Calculated properties

Crystal & System & Theory & Remark & Adsorption energy (negative if bound) [eV] \\
\hline
N$_{2}$O(ad) on a Mo(110) slab preloaded with 2.3 C5H4Et groups per nm² & lateral cell area: 1.75 nm² & rev-vdW-DF2 & this method missed its lab check on clean surfaces; an adsorbed state may be short-lived; it may split as it lands & -3.17 \\